First-principles data

Calculations on BaO₅Sn₂ in Pbam (wavelength: 266, thickness: 1000, diameter: 30, bias: 2, gap: HSE06, bands: semilocal, hole mobility: 0.75) with AMSET (on r²SCAN's bands) (remark: with an input set by hand) yield a photodiode electron mobility μ_n of 130.3 cm²/Vs.
Calculations on Re7Mn2Cu in P-6m2 with r2SCAN yield a formation energy of 0.04 eV/atom.